Simulation summary

Li2AgIn (space group #216)
functional: r²SCAN
remark: not checked against measurements
share of the Fermi surface area (open sheets): 87 %
share of the Fermi surface area (closed hole pockets): 13 %

L12 ZrIr3 (space group #221)
functional: r²SCAN
remark: not checked against measurements
share of the Fermi surface area (open sheets): 38 %
share of the Fermi surface area (closed hole pockets): 48 %
share of the Fermi surface area (closed electron pockets): 14 %

beta1-NiZn
functional: r²SCAN
remark: not checked against measurements
share of the Fermi surface area (open sheets): 52 %
share of the Fermi surface area (closed hole pockets): 46 %
share of the Fermi surface area (closed electron pockets): 2 %

Al2Ti (space group #65), with the a axis shorter than b
functional: r²SCAN
remark: not checked against measurements
share of the Fermi surface area (open sheets): 89 %
share of the Fermi surface area (closed hole pockets): 8 %
share of the Fermi surface area (closed electron pockets): 3 %